DFT results

At the PET-OMAD-S (machine-learned potential) level, CaIn2SrCl6 in R3 shows a lowest zone-center optical phonon frequency (negative if imaginary) of 46.96 cm⁻¹.